formula, symmetry, case, functional, remark, result
K2Ca2AsP, P4mm, -, HSE06, -, theoretical band gap 2.2 eV
Au1 La1 Si1, P-6m2, -, PET-OMat-S (machine-learned potential), -, elastic constant C44 36.36 GPa; Poisson's ratio (Hill average) 0.302; longitudinal speed of sound in a polycrystal 3.968 km/s; transverse speed of sound in a polycrystal 2.112 km/s; elastic Debye temperature 245.3 K
O2 Si1, I-42d, "Pt_Si defect, sublattice concentration 1/16", LDA, doubtful: it includes the strain energy of another functional's geometry, substitution energy 11.1 eV
Ca2 Co3 O8, C2/m, -, mTASK, -, density of states within about 0.4 eV of the Fermi level 0.241 states/eV per atom; spin polarisation near the Fermi level -98.66 %; largest spin moment on one atom 0.863 μB
Ti3CrN4, R-3m, "(11-20) surface, 7.4 Å film", PET-OMat-S (machine-learned potential), -, surface energy 2.4 J/m²
Cl3 Cu1 Rb1, C2/c, "H_i[0] defect, 40-atom simulation cell", sX-LDA, doubtful, theoretical widest gap near the Fermi level 1.482 eV; theoretical gap between filled and empty levels 1.482 eV; net spin moment of the cell 5 μB; largest spin moment on one atom 0.785 μB
Ti2NiAl3, P63/mmc, "(10-10) surface, 13.2 Å film", HSE06, -, theoretical band gap 0.0 eV
Sn2 Ta5 V1, P-4m2, "Hf_V defect, sublattice concentration 1/4", LDA, doubtful: it includes the strain energy of another functional's geometry, substitution energy -0.3 eV
Ag1 Cu1 La1 Y1, -, "(110) surface slab, ca. 8 Å thick", r²SCAN, -, density of states within about 0.2 eV of the Fermi level 0.868 states/eV per atom
In2 Ir2 O7, Fd-3m, -, PBEsol, -, energy of formation -1.2 eV per atom
Ca1 In6 Sn1, P4/mmm, "Mg_In defect (site 1 of 2), sublattice concentration 1/24", r2SCAN+D3(BJ), -, substitution energy 0.0 eV
Co1 F6 Rh1 (11-20), R-3, d_slab = 12.4 Å, r²SCAN, -, ionization potential 7.8 eV
Al1 Ba1 H1 Sn1 (11-20), P3m1, d_slab = 4.6 Å, PBEsol, -, theoretical smallest direct gap 0.606 eV
Al3 O2 Sc9, P-3m1, "Zn_Al defect (site 1 of 2), sublattice concentration 1/6", r²SCAN, -, density of states within about 0.4 eV of the Fermi level 0.830 states/eV per atom
Al1 Cu1 Ni2, I4/mmm, "Ga_Al defect, sublattice concentration 1/8", N12, -, density of states within about 0.4 eV of the Fermi level 0.370 states/eV per atom
PdAuIn4, P4/mmm, "(101) surface, 11.1 Å film", r²SCAN, -, work function 4.1 eV
Ga3AlSeTe5, Cm, "(010) surface, 4.1 Å film", PBEsol, -, ionization potential 5.5 eV
Cr1 In2 O8 Te1 (0 1 0), Cmmm, d_slab = 10.3 Å, HSE06, doubtful: this k-mesh is coarse for a metal, electron affinity 6.5 eV
SrHgO2, R-3m, "In substituting for Hg, 1 in 7", PBEsol, -, substitution energy 0.2 eV
Mg3 Se1 Te2 (0 1 0), Cc, d_slab = 20.0 Å, r²SCAN, -, ionization potential 6.0 eV
Br6 Li2 Re1, P-31m, "freestanding sheet, 1-layer-thick film", HSE06, not the ground state, largest spin moment on one atom 2.289 μB
Al3 In1 P4, R3m, "Tl_In defect, sublattice concentration 1/4", GW (G₀W₀@PBEsol), -, theoretical widest gap near the Fermi level 1.568 eV; theoretical gap between filled and empty levels 1.568 eV
Au2 Pd5 Sb1 (1 0 0), I4/mmm, d_slab = 6.1 Å, r²SCAN, -, work function 4.9 eV
CuAl2-type Fe2B, -, "Ga_Fe defect, sublattice concentration 1/16", MACE-MPA-0 (machine-learned potential), -, substitution energy 0.7 eV